When a neutral O interstitial in HfTi2VO8 (space group P2/m) (24-atom cell, from the pure elements) is calculated with r2SCAN (remark: doubtful: it includes the strain energy of another functional's geometry), the E_form is 1.74 eV.

We ran PET-OMat-S (machine-learned potential) on the neutral Ru vacancy (VRu) in ReRuB4 (space group P-6m2, no. 187) (24-atom host supercell, chemical potentials taken from the elemental phases) and found that its E_form is 3.84 eV.

We ran PET-MAD-S 1.6 (machine-learned potential) on the neutral Ta vacancy (VTa) in ZrTaCN (space group P3m1, no. 156) (36-atom host supercell, chemical potentials taken from the elemental phases) and found that its E_form is 5.07 eV.

We ran PBEsol on neutral antisite Si on the Ru sublattice (SiRu) in SrHfRu2Si2 (space group P4mm, no. 99) (24-atom host supercell, chemical potentials taken from the elemental phases) (remark: doubtful: it includes the strain energy of another functional's geometry) and found that its E_form is 1.35 eV.